Computed values

| Compound | Space group | Case | Functional | Remark | Substitution energy [eV] |
|---|---|---|---|---|---|
| 1T-ZrTe2 | P-3m1 | Ba substituting for Zr, 1 in 9 | TM | doubtful: it includes the strain energy of another functional's geometry | 1.49 |
| ordered Sn₀.₂₅Si₀.₂₅Ge₀.₅ | Pmc2₁ | tin-site niobium (NbSn) (site 2 of 2), substitution level 1/8 | r2SCAN+rVV10 | - | 2.05 |